DFT results

formula	symmetry	system	theory	remark	result
wurtzite AlN with 8.33% Zn and 8.33% Ti on the cation sublattice	-	Al40Zn4Ti4N48 SQS (one configuration), (0001) film strained biaxially by +2%, homogeneous +P to -P or reverse switching through the layered hexagonal structure	r2SCAN+rVV10	this method missed its lab check; real films switch at far lower fields	intrinsic Ec from the steepest slope of the path (forward) 22.9 MV/cm; intrinsic Ec from the steepest slope of the path (backward) 22.2 MV/cm
TiAlN2	I41/amd	Br trapped at a vacancy of Ti, Br next to 6 N and 3 Ti and 1 Al, one Al atom moved from its own site to a site of Ti, including the vacancy's formation, Br taken from Br2 gas, removed Ti referred to the pure element	r2SCAN+rVV10 on rescaled r2SCAN geometries	not checked against measurements	E_sol (no ZPE) 9.91 eV; ZPE-corrected solution energy (ZPE from r2SCAN) 9.94 eV
reaction Al(CH3CH(CH2)CH3)2(MeCp)* → Al(CH3CH(CH2)CH3)2* + (MeCp)* on Al-terminated D023-ZrAl3(110)	-	-	r2SCAN+rVV10//rev-vdW-DF2	this method puts whole depositions too far uphill	reaction energy at infinite separation of the adsorbed species -0.75 eV
F-containing O vacancy near the interface of Al2O3 on an As-terminated GaAs(001) surface	-	located 1.8 Å into the amorphous Al2O3 film from interface 1, the upper As-terminated (001) GaAs surface	r²SCAN	one site in one model; includes a wider rearrangement of the stack; its depth differs with its charge; not checked against measurements	energy of reaction for passivation, with the atomic chemical potential fixed by F2 molecules and EF at the centre of the GaAs band gap (negative if energy is released) -4.83 eV; ΔE_pass for HF → 1/2 H2 passivation (exothermic < 0), EF at midgap of GaAs -2.01 eV
bare In0.5Ga0.5As(110)	-	etch step *Ga + *AsH2 + HF(g) → *Ga-F + AsH3(g) (HF turning AsH2 into AsH3, with its F going to Ga; once the site has reacted with 2 HF), 1.46 nm² cell	HSE06-D3(BJ)//r2SCAN+rVV10	not checked against measurements; a better way to the gas may need less; the alloy is an ordered stand-in	desorption energy of the gas-phase product 1.03 eV
TaCl4–Cl bond-breaking step TaCl5* → TaCl4* + Cl* on Al-terminated Al3Ta(110) with 5.0 C2H5 nm⁻² preadsorbed	-	1.4 nm² surface supercell	rev-vdW-DF2	this method missed its lab check on clean surfaces' barriers; the layer rearranges into a higher form than its reference, and a lower one may exist; no saddle was found on the path; it binds differently on the clean surface	highest energy along the proposed pathway minus the clean-surface value, both relative to the gas phase 2.49 eV
bare TiN(100)	-	surface Ti atom (bonded to 5 N, and to Cl of the adsorbate; 0.1 Å above the adsorbate-free surface's top heavy atom; one of 2 alike) beside reacted SOCl2 (split into OS (on Ti) and 2 × Cl (on Ti)), coverage 0.86 per nm²	RPBE ΔSCF on r2SCAN+rVV10 geometries	its lab check passed, but had no case like this; its calibration, in a metal, may not carry over; other products may be lower	EB(Ti 2p3/2) (EF = 0, calibrated to one experimental line) 455.26 eV
Ta substituting for Cu at the (211) twin boundary in θ-CuAl2	-	1.36 solute atoms per nm²	RPBE	not checked against measurements; may include another fault beside the boundary; a lower, rearranged form isn't counted	most-stable-site segregation energy, bulk CuAl2 same-site reference, negative when bound -0.75 eV